Simulation summary

GGA-PBEsol gives a free-standing [100] NW (diameter 0.96 nm) of cubic cobalt monoaluminide (CoAl) (space group Pm-3m) (18 atoms/cell, cell formula Al9Co9, 300 K, I ∥ wire axis, site-projected within atomic spheres) a fraction of the ballistic conductance carried by undercoordinated atoms of 82.0 %.
r²SCAN predicts that a free-standing (111) nanofilm (thickness 4.95 nm) of cubic scandium trialuminide (Al3Sc) (space group Pm-3m) (21 atomic layers thick, [10-1] transport at 300 K, states projected onto atom-centered spheres) has a G_layer/G_total (ballistic, layer 1 from the top, Al/Sc) of 5.4 %, a G_layer/G_total (ballistic, layer 2 from the top, Al/Sc) of 4.9 %, a G_layer/G_total (ballistic, layer 3 from the top, Al/Sc) of 3.8 %, a G_layer/G_total (ballistic, layer 4 from the top, Al/Sc) of 4.0 %, a G_layer/G_total (ballistic, layer 5 from the top, Al/Sc) of 4.5 % and a G_layer/G_total (ballistic, layer 6 from the top, Al/Sc) of 4.6 %.
r²SCAN gives a free-standing (110) nanofilm (thickness 0.64 nm) of cubic intermetallic IrAl (space group Pm-3m) (slab of 3 atomic layers, ordered H adlayer (7.9 atoms/nm²) on the top surface, 300 K, transport along [001], projected onto atomic spheres) a fraction of the ballistic conductance carried by the adsorbed H atoms of 0.9 %, a G_layer/G_total (ballistic, layer 1 from the top, Al/Ir) of 27.0 %, a G_layer/G_total (ballistic, layer 2 from the top, Al/Ir) of 27.0 % and a G_layer/G_total (ballistic, layer 3 from the top, Al/Ir) of 45.1 %.
r²SCAN gives a free-standing 1.84 nm thick (111) film of CoSi2 (space group Fm-3m) (18 atomic layers, both faces Si-terminated and cut 0.77 Å above the next Co layer, with 8.2 H atoms/nm² adsorbed in an ordered layer on the top face, 300 K, current along [10-1], by projection on atomic spheres) a proportion of the total ballistic conductance G_bal in atomic plane 6 from the top (a plane of silicon) of 1.5 %, a proportion of the total ballistic conductance G_bal in atomic plane 7 from the top (a plane of silicon) of 1.5 %, a proportion of the total ballistic conductance G_bal in atomic plane 8 from the top (a plane of cobalt) of 12.9 %, a proportion of the total ballistic conductance G_bal in atomic plane 9 from the top (a plane of silicon) of 1.8 %, a proportion of the total ballistic conductance G_bal in atomic plane 10 from the top (a plane of silicon) of 1.7 % and a proportion of the total ballistic conductance G_bal in atomic plane 11 from the top (a plane of cobalt) of 15.0 %.
r²SCAN gives a free-standing (101) nanofilm (thickness 3 nm) of tetragonal copper dialuminide (CuAl2) (space group I4/mcm) (conduction along [1-1-1] at 300 K, partitioned by atomic-sphere projection weights, slab of 48 atomic layers cleaved to leave Al 0.34 Å above the underlying Cu plane on each face) a proportion of the total ballistic conductance G_bal in atomic plane 7 from the top (a plane of aluminum) of 1.3 %, a proportion of the total ballistic conductance G_bal in atomic plane 8 from the top (a plane of copper) of 3.5 %, a proportion of the total ballistic conductance G_bal in atomic plane 9 from the top (a plane of aluminum) of 1.5 %, a proportion of the total ballistic conductance G_bal in atomic plane 10 from the top (a plane of aluminum) of 1.5 %, a proportion of the total ballistic conductance G_bal in atomic plane 11 from the top (a plane of copper) of 3.5 % and a proportion of the total ballistic conductance G_bal in atomic plane 12 from the top (a plane of aluminum) of 1.4 %.
r²SCAN predicts that a free-standing 0.82 nm thick (110) film of RuSi (space group Pm-3m) (4 atomic layers, 300 K, current along [001], by projection on atomic spheres) has a G_layer/G_total (ballistic, layer 1 from the top, Ru/Si) of 33.1 % and a G_layer/G_total (ballistic, layer 2 from the top, Ru/Si) of 16.9 %.
r²SCAN predicts that a free-standing (001) nanofilm (thickness 1.7 nm) of orthorhombic titanium disilicide (TiSi2) (space group Fddd) (axes chosen so that a < b < c, slab of 8 atomic layers, ordered N overlayer adsorbed on top at a coverage of 5.1 nm⁻², at 300 K, current in the [1-10] direction, from atomic-sphere projections) (remark: magnetic here, unlike the bulk, perhaps spuriously; functionals differ widely on its moments) has a fraction of the ballistic conductance carried by the adsorbed N atoms of 1.1 %, a G_layer/G_total (ballistic, layer 1 from the top, Ti/Si) of 15.2 %, a G_layer/G_total (ballistic, layer 2 from the top, Ti/Si) of 12.9 %, a G_layer/G_total (ballistic, layer 3 from the top, Ti/Si) of 11.7 %, a G_layer/G_total (ballistic, layer 4 from the top, Ti/Si) of 11.0 % and a G_layer/G_total (ballistic, layer 5 from the top, Ti/Si) of 10.5 %.
r²SCAN predicts that a free-standing 1.86 nm thick (111) film of Cu (space group Fm-3m) (9 atomic layers, 300 K, current along [10-1], by projection on atomic spheres) has a relative contribution of atomic layer 1 from the top to the ballistic conductance of 11.6 %, a relative contribution of atomic layer 2 from the top to the ballistic conductance of 10.7 %, a relative contribution of atomic layer 3 from the top to the ballistic conductance of 11.1 %, a relative contribution of atomic layer 4 from the top to the ballistic conductance of 11.0 % and a relative contribution of atomic layer 5 from the top to the ballistic conductance of 11.0 %.